DFT-r2SCAN predicts that the monoclinic scandium ruthenium carbide Sc₃RuC₄(201̄) surface (No. 12) (terminated by a half-occupied layer of Sc over 2 C, Sc and Ru) has a tensile surface stress averaged over directions of 0.7 N/m. DFT-r2SCAN predicts that the orthorhombic intermetallic SrMgAu(001) surface (No. 62) (terminated by Sr over Au) has a tensile surface stress averaged over directions of 0.5 N/m. DFT-r2SCAN predicts that the (001) surface of infinite-layer SrCuO2 (P4/mmm) (ending in half a plane of CuO2 over Sr) has a tensile surface stress averaged over directions of -1.0 N/m. DFT-r2SCAN predicts that the rhombohedral intermetallic LaIr₃(101̄1) surface (No. 166) (terminated by a half-occupied layer of La over Ir) has a tensile surface stress averaged over directions of 3.9 N/m. r2SCAN+U gives the orthorhombic tantalum molybdenum oxide TaMoO₄(111) surface (No. 65) (terminated by 2 O over TaMo) a tensile surface stress averaged over directions of 0.9 N/m. DFT-r2SCAN predicts that the tetragonal intermetallic Ca₅MgIn₄(110) surface (No. 123) (terminated by Ca₅MgIn₄ over Ca₅MgIn₄) has a tensile surface stress averaged over directions of 0.8 N/m. DFT-r2SCAN predicts that the orthorhombic neodymium ytterbium sulfide NdYbS₃(011) surface (No. 63) (terminated by S over S, S and Nd₂Yb₂) has a tensile surface stress averaged over directions of 1.1 N/m. r2SCAN+rVV10 gives the rhombohedral Li(O₂)₄(112̄0) surface (No. 166) (terminated by a half-occupied layer of O over LiO₄) a tensile surface stress averaged over directions of 0.2 N/m. r2SCAN+rVV10 predicts that the (001) surface of orthorhombic PdSe2 (Pbca) (ending in Se over Pd) has a tensile surface stress averaged over directions of 0.5 N/m. DFT-r2SCAN predicts that the rhombohedral cobalt gold germanide Co₂AuGe₄(101̄4) surface (No. 166) (terminated by a half-occupied layer of Au over Ge) has a tensile surface stress averaged over directions of 0.5 N/m. DFT-r2SCAN predicts that the cubic scandium gallium carbide Sc₃GaC(111) surface (No. 221) (terminated by a half-occupied layer of C over Sc₃Ga) has a tensile surface stress averaged over directions of 0.0 N/m. DFT-r2SCAN predicts that the triclinic Chevrel phase EuMo₆S₈(001) surface (terminated by a half-occupied layer of Eu over S) has a tensile surface stress averaged over directions of -1.5 N/m.